Computed values

crystal & space group & system & theory & DOS within ~0.4 eV of EF [states/eV per atom] \\
\hline
In3 Pd7 & C2/m, no. 12 & neutral missing Pd atom (site 1 of 4), 30-atom cell & MS1 & 0.373 \\
Al2 Cu9 Sc1 & C2/m, no. 12 & neutral Cu-on-Al antisite defect, 36-atom cell & DFT-LDA & 0.460 \\